Calculated properties

[PBE] B-O5Ta2 (No. 15): formation enthalpy = -2.83 eV per atom; vs experiment: O5Ta2 (phase not stated): formation enthalpy = -489 kcal/mol (298 K)
[r2SCAN+rVV10] AgAsBr6K2 (No. 225): formation enthalpy = -1.05 eV per atom
[r2SCAN] MnO4V (No. 14): formation enthalpy = -2.33 eV per atom
[r2SCAN+rVV10] HgPtSe3 (No. 148): formation enthalpy = -0.31 eV per atom
[r2SCAN] I2K4MnO3 (No. 11): formation enthalpy = -1.83 eV per atom
[r2SCAN+rVV10] BrCuHgS (No. 51): formation enthalpy = -0.36 eV per atom
[r2SCAN] KCo4O8 (P-1): formation enthalpy = -1.33 eV per atom
[HSEsol] AlCdInTe4 (No. 82): formation enthalpy = -0.52 eV per atom
[r2SCAN] H3Mn2NaO (No. 119): formation enthalpy = -0.60 eV per atom
[r2SCAN] HfZrP (P63mc): formation enthalpy = -0.85 eV per atom
[r2SCANh] CaCuAlN2 (P2/m): formation enthalpy = -0.81 eV per atom
[PBE] B2Ru5Ta3 (No. 127): formation enthalpy = -0.52 eV per atom